DFT results

We ran PBE on rhombohedral Al2O3 (aluminum oxide) (space group #160) (at a (0001) biaxial strain of -2%) and found that its lattice constant a is 2.980 Å and its unit cell dimension c is 17.65 Å. When substitutional In on the Pb site in PX-phase PTO (1 out of 8) is calculated with PBE, the lattice constant a is 12.68 Å, the unit cell dimension c is 3.783 Å, the avg. dopant–NN distance (5 neighbors) is 2.341 Å and the ΔV/V (per-atom volumes) is -0.606 %. We ran PBEsol on an ultrathin sheet of Hf2S6Zr and found that its lattice constant a is 6.250 Å and its thickness excluding van der Waals radii is 2.899 Å. When Ga2AlAsSb2 (space group Imm2) is calculated with PBE, the lattice constant a is 4.290 Å, the unit-cell edge length b is 4.300 Å, the unit cell dimension c is 18.11 Å, the density is 4.821 g/cm^3, the average distance from each atom to its closest neighbor is 2.603 Å and the shortest interatomic distance is 2.535 Å. When Fe substituting for Ru in MoRu (space group P-6m2) (1 in 18) is calculated with PBE, the lattice constant a is 2.762 Å, the unit cell dimension c is 4.437 Å, the avg. dopant–NN distance (12 neighbors) is 2.731 Å and the ΔV/V (per-atom volumes) is -0.430 %. We ran r2SCAN on W2Ag (space group Fmmm) and found that its lattice constant a is 3.192 Å, its unit-cell edge length b is 4.390 Å, its unit cell dimension c is 13.99 Å, its density is 16.11 g/cm^3, its average distance from each atom to its closest neighbor is 2.714 Å and its shortest interatomic distance is 2.714 Å. When tetragonal AlNbO8Zr2 (space group #82) is calculated with r2SCAN, the lattice constant a is 4.950 Å, the unit cell dimension c is 10.45 Å, the density is 5.584 g/cm^3, the average distance from each atom to its closest neighbor is 1.892 Å and the mean Zr–neighbor distance (8 nearest neighbors) is 2.208 Å. We ran PBEsol on Sc substituting for Hf (site 3 of 3) in Hf5Co4Ni (space group P4/mmm) (10% Sc) and found that its lattice constant a is 3.099 Å, its unit cell dimension c is 15.65 Å, its avg. dopant–NN distance (8 neighbors) is 2.701 Å and its ΔV/V (per-atom volumes) is -0.398 %. We ran rev-vdW-DF2 on substitutional S on the Br site in orthorhombic InBr (indium(I) bromide) (space group #63) (8.33% S-doped) and found that its lattice constant a is 4.617 Å, its unit-cell edge length b is 12.23 Å, its unit cell dimension c is 4.324 Å, its avg. dopant–NN distance (5 neighbors) is 2.876 Å and its ΔV/V (per-atom volumes) is -5.212 %. When substitutional Cu on the Fe site (12-fold site) in tetragonal Fe2As (diiron arsenide) (space group #129) (1 out of 16) is calculated with PBEsol, the lattice constant a is 3.549 Å, the unit cell dimension c is 5.822 Å, the avg. dopant–NN distance (12 neighbors) is 2.515 Å and the ΔV/V (per-atom volumes) is -0.474 %. When monoclinic HfN3Zr2 (space group #12) is calculated with PBEsol, the lattice constant a is 5.553 Å, the unit-cell edge length b is 9.622 Å, the unit cell dimension c is 5.557 Å and the lattice parameter β (conventional cell) is 109.4 °. We ran PBE+D3(BJ) on monoclinic Hf2S4Se2Zr (space group #12) and found that its lattice constant a is 13.42 Å, its unit-cell edge length b is 3.654 Å, its unit cell dimension c is 8.577 Å, its density is 5.989 g/cm^3, its average distance from each atom to its closest neighbor is 2.567 Å and its lattice parameter β (conventional cell) is 104.5 °. When substitutional Se on the P site in tetragonal Cl3PSc2 (space group #123) (1 out of 4) is calculated with PBE, the lattice constant a is 5.257 Å, the unit cell dimension c is 5.001 Å, the avg. dopant–NN distance (4 neighbors) is 2.741 Å and the ΔV/V (per-atom volumes) is 1.075 %. We ran PBEsol on P substituting for O in MgO (space group Fm-3m) (1 in 16) and found that its lattice constant a is 4.312 Å, its avg. dopant–NN distance (6 neighbors) is 2.337 Å and its ΔV/V (per-atom volumes) is 7.135 %. We ran r2SCAN on Na substituting for Li in antifluorite Li2S (space group Fm-3m) (1 in 32) and found that its lattice constant a is 5.724 Å, its avg. dopant–NN distance (4 neighbors) is 2.604 Å and its ΔV/V (per-atom volumes) is 1.747 %. We ran PBEsol on orthorhombic Si2TiZr (space group #26) and found that its lattice constant a is 3.699 Å, its unit-cell edge length b is 5.137 Å, its unit cell dimension c is 6.737 Å, its density is 5.065 g/cm^3, its average distance from each atom to its closest neighbor is 2.528 Å and its shortest interatomic distance is 2.420 Å.